Computed values

CuTiHf (103) surface (P4/nmm, #129) | DFT (r2SCAN) | work function: 4.1 eV
Ga$_{2}$Co$_{3}$Fe$_{3}$ (Pmmm, #47) | DFT (r2SCAN) | energy of the cheapest swap of two unlike atoms: -0.15 eV
Gd$_{2}$O$_{2}$Te (I4/mmm, #139) | DFT (r2SCAN) | energy of formation: -3.2 eV/atom
In$_{2}$Ir$_{2}$Ni$_{4}$C (P4/mmm, #123) | DFT (r2SCAN) | volume: 13 Å³/atom